Calculated properties

compound  system  theory  remark  C_Q (e²qQ/h) of ⁶⁷Zn [MHz]  asymmetry η_Q of the quadrupole coupling tensor
non-crystalline InGaZnO4  Zn atom (neighbours O at 1.97, 2.09, 2.13 and 2.16 Å; H at 1.65 Å; nearest metal Zn at 3.03 Å; 1.65 Å from the defect) at an O vacancy holding one H (charge +1; as H on metal; the missing O was bonded to 2 Ga and 1 Zn; nearest metals Zn at 2.2 Å, Ga at 2.2 Å, Ga at 2.4 Å, Zn at 2.8 Å and Ga at 3.2 Å)  LAK on r2SCAN geometries  such values missed their lab check; a learned potential made the glass  -8.1  0.41